{"compound": "TiAu2Al", "space_group": "Fm-3m, no. 225", "method": "r2SCAN", "unit cell dimension a [Å]": 6.412}
{"compound": "SnSiO3", "space_group": "R-3, no. 148", "method": "vdW-DF-C09", "calculated largest energy gap near the Fermi level [eV]": 2.251, "calculated energy of the lowest unoccupied state relative to the highest occupied state [eV]": 2.251}
{"compound": "ScZrRh2", "space_group": "Fm-3m, no. 225", "method": "PET-OMat-S (machine-learned potential)", "GH [GPa]": 28.15, "E_VRH [GPa]": 79.46, "C11 [GPa]": 163.4, "C12 [GPa]": 142.5, "C44 [GPa]": 53.24, "Poisson's ratio (Voigt–Reuss–Hill average)": 0.411}
{"compound": "InP", "system": "slab cut parallel to the (100) plane, thickness: approx. 14 Å", "method": "PBEsol", "unit cell dimension a [Å]": 4.163, "unit-cell parameter b [Å]": 7.174, "average nearest-neighbour interatomic distance [Å]": 2.509, "thickness between the outermost atoms [Å]": 12.15}
{"compound": "UCu2P2O10", "space_group": "C2/m, no. 12", "system": "chlorine-for-oxygen substitution (Cl_O) (site 4 of 4), 1-in-20 replacement", "method": "PBEsol", "calculated largest energy gap near the Fermi level [eV]": 0.393, "calculated energy of the lowest unoccupied state relative to the highest occupied state [eV]": 0.000}
{"compound": "SrPtH4 (0 0 1) surface", "space_group": "Immm, no. 71", "system": "10.5-Å-thick slab", "method": "HSE06", "EA [eV]": 3.82}
{"compound": "Ti3Pd3Ge2Si (10-10) surface", "space_group": "P-62m, no. 189", "system": "11.3-Å-thick slab", "method": "PBEsol", "density of states within about 0.2 eV of the Fermi energy [states/eV per atom]": 0.930}
{"compound": "V4AuSiC2", "space_group": "P-6m2, no. 187", "method": "PBEsol", "lowest Γ-point phonon frequency excluding acoustic modes (imaginary reported as negative) [1/cm]": 82.50}